DFT results

With r²SCAN+SOC, we obtain for a neutral Ta-on-Si antisite (TaSi) in TaWSi (tantalum tungsten silicide) [Pnma] (24-atom supercell, elemental reference states) (remark: doubtful: it includes the strain energy of another functional's geometry) a defect formation enthalpy ΔHf of 3.49 eV.
With DFT (r2SCAN), we obtain for a Heusler Ni2SnZr(110) slab (t_film = 4.4 Å) a work function of 4.08 eV.